Calculated properties

DFT-r2SCAN predicts that La5Rh in C2/m has a log moment slope with log volume of 2.78 and a hydrostatic bulk modulus of 25.0 GPa.
DFT-r2SCAN predicts that Ti3Zn2Ga2 in Cmmm has a log moment slope with log volume of 3.03 and a hydrostatic bulk modulus of 120 GPa.
DFT-r2SCAN gives Mn6NiPdN2 in P4/mmm a log moment slope with log volume of 0.74 and a hydrostatic bulk modulus of 136 GPa.
DFT-r2SCAN gives SrFe4Sn6 in Fmm2 a log moment slope with log volume of 0.72 and a hydrostatic bulk modulus of 66.3 GPa.
r²SCAN+rVV10 gives Ni2CrSe6 in C2/m a log moment slope with log volume of 0.44 and a hydrostatic bulk modulus of 41.3 GPa.
DFT-r2SCAN predicts that CoRu3Al4 in I4/mmm has a log moment slope with log volume of 11.7 and a hydrostatic bulk modulus of 193 GPa.
DFT-r2SCAN gives NiPd3 in Cmcm a log moment slope with log volume of 0.22 and a hydrostatic bulk modulus of 176 GPa.
DFT-r2SCAN gives Ca2Ni3Ir in R-3m a log moment slope with log volume of 7.73 and a hydrostatic bulk modulus of 121 GPa.
DFT-r2SCAN gives La5NiPb3 in P63/mcm a log moment slope with log volume of -0.85 and a hydrostatic bulk modulus of 48.5 GPa.
DFT-r2SCAN predicts that Ti3V2Mn3 in Immm has a log moment slope with log volume of 6.13 and a hydrostatic bulk modulus of 104 GPa.
DFT-r2SCAN gives FePt2Zn in P4/mmm a log moment slope with log volume of 0.34 and a hydrostatic bulk modulus of 206 GPa.
DFT-r2SCAN gives Fe2IrGa in P4/mmm a log moment slope with log volume of 0.39 and a hydrostatic bulk modulus of 204 GPa.